DFT results

Ga3Al3P5As (P1), Sn substitutional on Al (Sn_Al) (next to 2 As and 2 P), sublattice concentration 1/6 | MACE-MPA-0 (machine-learned potential) | substitution energy 1.24 eV
(11-20)-oriented Sn3SeTe2 surface (P-3m1), 6.7 Å thick | DFT (PBEsol) (remark: doubtful: it includes the strain energy of another functional's geometry) | specific surface energy 0.58 J m⁻²
HfVB4 (Immm) | DFT (PBEsol) | density of states N(E) averaged over approximately E_F ± 0.4 eV 0.350 states/eV per atom
InScAl2O6 (P21/c) | PBEsol0 | calculated bandgap energy 4.12 eV
Cs2PdI6 (I4/mmm), (100) surface, 13.3 Å film | r2SCAN meta-GGA | specific surface energy 0.13 J m⁻²
TaGe2 (P6222), Zn substituting for Ge, 5.56% Zn | AM05 | density of states N(E) averaged over approximately E_F ± 0.4 eV 0.300 states/eV per atom
TaNb2C3 (Immm) | DFT (PBE) | cell volume per atom 11.3 Å^3/atom
InAl4As3Sb2 (Cm) | PET-OMAD-S (machine-learned potential) | cell volume per atom 26.4 Å^3/atom
Ga4AlP5 (I-4), (100) surface, 13.1 Å film | PBE+D3 (remark: doubtful: it includes the strain energy of another functional's geometry) | specific surface energy 1.33 J m⁻²
CdZn2O3 (Cm) | r2SCAN meta-GGA (remark: doubtful: it includes the strain energy of another functional's geometry) | formation enthalpy -1.43 eV/atom
HfZrTi2N4O2 (P1) | DFT (PBE) | density 6.407 g/cm3 | average nearest-neighbor distance 1.964 Å | lattice parameter a 5.261 Å | lattice parameter b 5.293 Å | unit-cell edge length c 5.666 Å | mean interatomic distance between zirconium and its 6 nearest neighbouring atoms 2.204 Å
rock-salt HfN (Fm-3m), (001) surface, 11.3 Å film | r2SCAN meta-GGA | vacuum work function 2.20 eV; vs experimental value: HfN (Fm-3m): work function 3.7 eV